Simulation summary

crystal  case  theory  nearest-neighbour P–S distance, charge state +3 [Å]  nearest-neighbour P–S distance, charge state +2 [Å]  nearest-neighbour P–S distance, charge state +1 [Å]  nearest-neighbour P–S distance, charge state 0 [Å]  nearest-neighbour P–S distance, charge state -1 [Å]
hawleyite (cadmium sulphide)  P interstitial  DFT (r2SCAN)  2.10  2.05  2.18  2.06  2.09